[r2SCAN+U+rVV10] Ge1 Mg2 O6 Sn1 (R3, No. 146), NSP calculation: volume = 10.4 Å³/atom
[r2SCAN meta-GGA] In1 Pt1 Si1 (P4/nmm, No. 129): volume = 18.6 Å³/atom
[r2SCAN meta-GGA] Gd2 O5 Ta1 (P42/m, No. 84): volume = 14.1 Å³/atom
[r2SCAN+rVV10] Br2 Cl2 Re1 (Fdd2, No. 43): volume = 25.3 Å³/atom